## reaction Ru(cymene)(chd)* + O* → Ru(cyclo[CH2CHCHCHCHCH])(cymene)* + OH* on Ru(10-11), chd: 1,3-cyclohexadiene, cymene: p-cymene
r2SCAN+rVV10//rev-vdW-DF2 results
remark: this method puts whole depositions too far uphill
reaction energy for separately adsorbed reactants and products: -3.26 eV

## an O vacancy with added NH near the interface of amorphous HfO2 on amorphous InGaZn4O7, 0.2 Å into the amorphous HfO2 from interface 1
HSE results
remark: one site in one model; the passivant doesn't stay bonded at the defect
M_tot (spin) for charge state +4: 0.00 Bohr magnetons

## amorphous In-Zn oxide (In:Zn = 1:3), Zn atom (bonded to 5 O; 1.84 Å from the defect) at an O vacancy (charge 0; the missing O was bonded to 1 In and 3 Zn; nearest metals In at 1.7 Å, Zn at 1.8 Å, Zn at 1.9 Å, Zn at 2.3 Å and Zn at 3.4 Å)
r²SCAN results
remark: not checked against measurements; a learned potential made the glass; with the core hole its sign may differ
initial-state Zn 1s core-level binding energy shift relative to the Zn average in the defect-free film: 0.55 eV
change in the atom's initial-state Zn 1s binding energy on introducing the defect: 0.54 eV

## the gas-phase dissociation ReOF⁻ → ReF + O⁻
ωB97M-V//ωB97X-D3(BJ) results
remark: not checked against measurements; a ground state's spin is unsure
0 K dissociation energy: 7.21 eV

## intermetallic Y2Zn17 (space group R-3m), at the r2SCAN equilibrium geometry
r2SCAN + Boltzmann transport with a constant mean free path results
remark: this method missed its lab check; the mean Hall coefficient's sign depends on the scattering that is assumed; may not be converged; the bands' parts of the mean Hall coefficient nearly cancel, so unequal scattering could change even its sign
ordinary low-field Hall coefficient R_H for B ∥ a at 295 K (negative for electrons): 0.659 ×10⁻¹⁰ m³/C
low-field ordinary Hall coefficient R_H at 295 K for B ∥ c: 2.21 ×10⁻¹⁰ m³/C
direction-averaged initial slope dρ_H/dB of the ordinary Hall resistivity at 295 K (negative if electron-like): 1.18 ×10⁻¹⁰ m³/C

## initially bare Cu(110), after adsorbing 1.4 F per nm², 0.72 nm² cell
r2SCAN+rVV10 results
remark: this method missed its lab check on level shifts
Φ: 5.04 eV
shift in work function (ΔΦ) caused by the surface modification: 0.50 eV

## one Cu atom on free-standing graphene with a single C vacancy, at 4% biaxial tension
rev-vdW-DF2 on r2SCAN+rVV10 geometries results
remark: the same calculation in r2SCAN+rVV10 missed its lab check
adsorption energy at the most stable site, relative to the isolated atom (positive = bound): 4.67 eV
transition-state energy for penetration relative to the free atom: -4.09 eV
energy relative to an adatom on the pristine sheet at its deepest site: -4.14 eV
E_TS for penetration vs. adatom on the pristine sheet: -3.57 eV

## gas-phase dissociative electron attachment e⁻ + Sn(O)Me2 → Sn(O)Me⁻ + CH3
r2SCAN-D4//ωB97X-D3(BJ) results
remark: not checked against measurements
reaction threshold energy from thermochemistry at 0 K: -0.09 eV

## Hf0.5Zr0.5O2 (polar orthorhombic Pca2₁) doped with Be on 3.12% of the cation sublattice and charge-balanced by vacancies on 1.56% of O sites, (001) thin film under +2% epitaxial strain, equal biaxial, one Zr16Hf15BeO63 SQS supercell, single-domain, Cartesian 1 along the longest lattice vector of the polar cell, 3 along +P with fluorite as the zero of polarization
r2SCAN+rVV10 results
remark: not checked against measurements
substrate-clamped piezoelectric constant d33,f in the out-of-plane direction: -5.58 pm/V

## Hf0.5Zr0.5O2 (polar orthorhombic Pca2₁) doped with Ga on 6.25% of the cation sublattice and charge-balanced by vacancies on 1.56% of O sites, biaxially strained (-2%) (001) film, single Hf15Zr15Ga2O63 SQS, coherent polarization reversal through the tetragonal structure
r2SCAN+rVV10 results
remark: not checked against measurements
activation barrier for ferroelectric switching: 56.7 meV per formula unit
energy offset of the reversed-polarization state from the starting state, without dopant migration: 38.9 meV per formula unit
spontaneous polarization P_s (half the switched charge along c): 52.4 μC/cm2

## AlN (space group P63mc), N vacancy at the threading mixed (a+c) dislocation, Burgers vector 1/3⟨11-23⟩, line along [0001], glide plane (1-100), lowest core structure found, one defect per 10.0 Å of line
r²SCAN results
remark: not checked against measurements
Fermi level above the bulk VBM at which the defect in the bulk changes between charge states +2 and +1: 0.39 eV
Fermi level above the bulk VBM at which the defect in the bulk changes between charge states +1 and 0: 3.60 eV
Fermi level above the bulk VBM at which the defect in the bulk changes between charge states 0 and -1: 4.27 eV
Fermi level above the bulk VBM at which the defect in the bulk changes between charge states -1 and -2: 4.64 eV

## bare W(110), reaction Ta(NtBu)(NMe2)3 → C10H26N4Ta* + H* (by C-H scission; Ta(NtBu)(NMe2)3 = (tert-butylimido)tris(dimethylamido)tantalum) at a full inhibitor layer of aniline (bound by aniline → C6H6N* + ½ H2; 2.0 per nm²), 1.48 nm² cell
r2SCAN+rVV10 results
remark: not checked against measurements
apparent activation energy relative to the separated reactants: -0.58 eV
E_TS − E_IS, with the adsorbed state as initial state (IS): 0.57 eV
shift of the transition-state energy by the inhibitor, inhibited less uninhibited surface, each at its best site: 3.45 eV
ΔE_rxn (separated reactants → adsorbed products): -1.49 eV